First-principles data

As measured, bulk NaBr (Fm-3m) has a band gap of 7.7 eV (single crystal). With PBE+D3, we obtain for the B1 sodium bromide(001) surface (14.8 Å slab) a theoretical lowest direct bandgap of 4.276 eV.
Calculations on a sheet of hexagonal niobium(IV) sulfide (P63/mmc) (4 monolayers) with PBE+D3(BJ) yield a N(E) within ~0.2 eV of EF of 0.838 states/eV per atom.
When AlAs (F-43m) is measured, the ionisation energy is 6 eV. With rSCAN, we obtain for the (10-10) surface of wurtzite AlAs (P63mc) (10.4 Å film) an ionization potential of 5.64 eV.
Calculations on scheelite-type AgO4I with r2SCAN yield a heat of formation of -0.16 eV per atom.
Calculations on monoclinic ordered In0.5Al1.5O3 (Cm) with MACE-MPA-0 (machine-learned potential) yield a cell volume per atom of 10.9 Å3/atom.
With r2SCAN, we obtain for rhombohedral Li2TaNbO6 (R3) a single-crystal elastic constant C44 of 75.52 GPa, a νH of 0.238, a longitudinal sound speed in the polycrystalline material of 6.179 km/s, a S-wave velocity of the polycrystalline material of 3.624 km/s and a Debye temperature (elastic) of 545.5 K.
Calculations on the trigonal PbSiC2(11-20) surface (P3m1) (5.1 Å slab) with HSE06 yield an electron affinity χ of 4.17 eV.
Calculations on rhombohedral In3Al2P3As2 (R3m) with PBE yield a heat of formation of -0.33 eV per atom.
Calculations on the orthorhombic ordered Zr0.25Hf0.75O2(100) surface (Cmmm) (3.4 Å slab) with MACE-MPA-0 (machine-learned potential) yield a γ_surf of 1.60 J m-2.
With PBEsol, we obtain for the B11 TiAg(100) surface (P4/nmm) (4.3 Å slab) a N(E) within ~0.2 eV of EF of 1.394 states/eV per atom.
With PET-MAD-S 1.6 (machine-learned potential), we obtain for neutral Pt_{Se} (site 2 of 4) in trigonal ordered PtS0.4Se1.6 (P-3m1) (45 atoms per supercell, pure elements as reference) (remark: doubtful: it includes the strain energy of another functional's geometry) an E_f of 1.24 eV.
With MACE-MPA-0 (machine-learned potential), we obtain for P_{N} in trigonal tantalum heminitride (P-3m1) (site fraction 1/9) a substitution energy E_sub of 2.03 eV.
With RPBE, we obtain for the rhombohedral Al5N2P2As(11-20) surface (R3m) (3.6 Å slab) an ionization potential of 5.25 eV.
Calculations on a (110) film of indium monobismuthide (about 10 Å thick, with arsenic in place of the outermost bismuth) with r2SCAN yield an ionization potential of 4.77 eV.
With r2SCAN, we obtain for tetragonal Sr2CdSi2O7 (P-421m) a heat of formation of -2.95 eV per atom.
With PBE, we obtain for neutral Ge_{Hf} (6-fold site) in rhombohedral HfGe2N4 (R3m) (28 atoms per supercell, pure elements as reference) (remark: doubtful: it includes the strain energy of another functional's geometry) an E_f of 3.10 eV.